At the optB88-vdW//rev-vdW-DF2 level, the reaction CH2NH* → CH2* + NH* on Si-terminated CoSi2(111) (remark: not checked against measurements) shows a reaction energy relative to isolated adsorbed species, without coadsorbate interactions of 0.25 eV.
At the GGA-PBEsol level, wurtzite Al0.83Sc0.17N with In on 16.7% of the cation sites (stress-free, one quasi-random Al32Sc8In8N48 cell) shows a static dielectric tensor component ε11 = ε22 at constant strain (3 ∥ c) of 9.82 and an εzz (static, z ∥ c) at constant strain of 11.99.
According to RPBE, Ru_Co at the prismatic ⟨a⟩ edge dislocation in Co (cobalt metal) (P6₃/mmc) (b = 1/3⟨11-20⟩, ξ ∥ [0001], gliding on (11̄00), periodic images of the defect 8.2 Å apart along the line) (remark: the same calculation in r2SCAN missed its lab check in other metals) has a defect–dislocation binding energy, positive for attraction of 0.47 eV.
According to r2SCAN on HSE06 geometries, an Al vacancy in wurtzite aluminium nitride (charge -2, spin 1/2, about Cs symmetry, nucleus: N with 3 Al at 1.87 to 1.88 Å, with the most spin) (remark: in a test radical the isotropic part was over 25% off the all-electron value) has an isotropic ¹⁴N hfcc of 49.9 MHz and a dipolar hyperfine coupling T of ¹⁴N (A∥ = A_iso + 2T) of 34.9 MHz.
At the r2SCAN with HSE06 band edges level, a substitutional Bi impurity at the Ga site in corundum-type gallium sesquioxide (remark: a further charge may be stable) shows an upper limit of the stable charge-state range of 2 e and a minimum stable charge state of 0.00 e.
According to LAK on r2SCAN geometries, an O atom (bonded to 1 In, 2 Ga and 1 Zn; to 1 In and 2 Ga without the defect; 4.00 Å from the defect) at an O vacancy holding two H (charge 0; as two H on metals; the missing O was bonded to 3 Ga; nearest metals Ga at 1.6 Å, Ga at 2.1 Å, Ga at 2.8 Å, Ga at 2.9 Å and Zn at 3.3 Å) in amorphous InGaZnO4 (cooled at 3 K/ps) (remark: such values missed their lab check; a learned potential made the glass; includes a lasting rearrangement of the glass) has a C_Q(¹⁷O) of 3.49 MHz.
According to r²SCAN, a Zn atom (bonded to 4 O; 3.82 Å from the defect) at an O vacancy holding one H (charge -1; as H on metal; the missing O was bonded to 2 In, 1 Ga and 1 Zn; nearest metals Zn at 1.9 Å, Ga at 2.0 Å, In at 2.1 Å, In at 2.4 Å and Ga at 3.4 Å) in amorphous In-Ga-Zn oxide (In:Ga:Zn = 3:1:2) (remark: not checked against measurements; a learned potential made the glass; it may ionize in a larger cell; metals trap two of the electrons, and in HSE06 such forms are almost never as stable as charge +1; without the cell's charged background, about 0.2 eV higher per unit of positive charge; with the core hole its sign may differ) has a Zn 1s binding energy shift in the initial-state approximation, relative to the Zn mean in the pristine film of -0.11 eV and a Zn 1s binding energy shift in the initial-state approximation, relative to the same atom without the defect of 0.33 eV.
According to r2SCAN-D4//ωB97X-D3(BJ), the electron-attachment-induced cleavage of vapor-phase RuOF₃ into neutral RuF₃ and the atomic oxygen anion (remark: not checked against measurements) has a minimum energy thermochemically required for the reaction at 0 K of 2.97 eV.
At the PBEsol ΔSCF on r2SCAN+rVV10 geometries level, an O atom (bonded to H and C, and to Ti of the surface; donating an H bond to O) of intact adsorbed hexafluoroacetylacetone (enol) on clean TiN(100) slab (coverage 0.86 × 10¹⁴ cm⁻²) (remark: not checked against measurements; at best metastable, as a reacted form is lower) shows a core-level O 1s binding-energy shift (relative to O bonded to H and C in gaseous Hhfac, after adding the adsorbate-free surface's work function) of -4.11 eV.
At the transition-state theory on rev-vdW-DF2//r2SCAN+rVV10 level, the reaction Hf(MeCp)2Me(OMe) → C14H19HfO* + H* (by C-H scission; Hf(MeCp)2Me(OMe) = methoxo(methyl)bis(methylcyclopentadienyl)hafnium) at a full inhibitor layer of butylphosphonic acid (bound by BuPO3H2 → PC4H10O3* + ½ H2; 5.7 per nm²) on bare Ru(0001) slab (at a gas pressure of 10 Pa, in a 1.57 nm² simulation cell) (remark: not checked against measurements; a surface atom is drawn up, over an unknown barrier; from a constrained structure, not a true saddle; the final products' energy is unknown; the reference layer relaxed to a lower form; with estimated vibrations) shows a common logarithm of the net per-site reaction rate in s⁻¹ at 150 °C, competition from other reactions ignored of -91.4, a common logarithm of the net per-site reaction rate in s⁻¹ at 250 °C, competition from other reactions ignored of -74.8 and a common logarithm of the net per-site reaction rate in s⁻¹ at 350 °C, competition from other reactions ignored of -63.5.
According to B3LYP-D4/C-PCM with no outer waters, the [SbOCl(OH)₄]²⁻ dianion in the aqueous phase (S = 0 state in an octahedral environment) has a Sb–Cl bond length of 2.609 Å, a Sb–O distance (terminal oxo) of 1.907 Å, a smallest Sb–O bond length to a hydroxido ligand of 2.027 Å and a longest Sb–OH bond length of 2.054 Å.
At the RPBE on r2SCAN geometries level, a substitutional Fe impurity at the Ni site in NiSi (nickel monosilicide) (Pnma) (rich limits from the elemental reference phases or the onset of spontaneous vacancy formation, neglecting secondary compound phases) (remark: not checked against measurements) shows a defect formation energy of dissolved Fe, Ni-rich chemical potentials, bulk Fe reference of 0.11 eV and a defect formation energy of dissolved Fe, Si-rich chemical potentials, bulk Fe reference of -0.82 eV.
At the LAK on r2SCAN geometries level, an In atom (neighbours O at 1.99, 2.09, 2.15, 2.17 and 2.23 Å; nearest metal Zn at 2.93 Å; 2.33 Å from the defect) at an O vacancy (charge +2; the missing O was bonded to 3 In and 1 Zn; nearest metals In at 2.3 Å, In at 2.3 Å, Zn at 2.6 Å, In at 2.6 Å and In at 3.7 Å) in amorphous InGaZnO_x (In/Ga/Zn molar ratio 5/1/3) (remark: such values missed their lab check, which had only other elements; a learned potential made the glass; the sign means little, as η is near 1) shows an indium-115 quadrupolar coupling C_Q of -269 MHz and a η (EFG) of 0.90.
At the HSE level, a substitutional Li impurity at the Si site in β-trisilicon tetranitride (in the q = -3 charge state) (remark: its small supercell probably lowers the symmetry) shows a d(Li–N) for the 4 closest N atoms of 1.89 Å and a longitudinal force constant ΦL(Li–N) for the 4 N atoms nearest to Li of 4.1 eV/Å².
At the r2SCAN + T-matrix and Boltzmann transport level, a substitutional Cu impurity at the C site in 4H-carborundum (P6₃mc) (4H phase, Cu displaced from the quasi-cubic C site on relaxation, +3 charge state, 1×10²⁰ defects per cm³, without phonon-electron scattering) (remark: this method missed its lab check on dopants that give free carriers; the defect's scattering is probably a little low; may not be converged in the phonon mesh) shows a 300 K lattice thermal conductivity k⊥c of 154 W/mK and a κph(300 K) along c of 136 W/mK.
At the r²SCAN level, N on O's site in amorphous In-Ga-Zn oxide (In:Ga:Zn = 1:1:2) (at an O site originally bonded to Zn at 1.97 Å, Zn at 2.07 Å, In at 2.13 Å, In at 2.29 Å) (remark: a learned potential made the glass; not checked against measurements, and a related check on crystals missed; one site in one model) shows an energy change on filling the oxygen vacancy from ½N₂ (charge 0 before and -1 after, Fermi level at the conduction band edge, negative if favourable) of 0.44 eV and an energy change on filling the oxygen vacancy from ½N₂ (charge +2 before and -1 after, Fermi level at the conduction band edge, negative if favourable) of 0.05 eV.